Q: What does r2SCAN give for wurtzite-structure AlN with 41.7% of its cation sites occupied by Sc (cell and ions relaxed to zero stress, one Al28Sc20N48 SQS cell, single ferroelectric domain) (remark: uncertain, as one strain is very soft)?
A: The d31 is -11.9 pm/V and the d15 is -2.0 pm/V.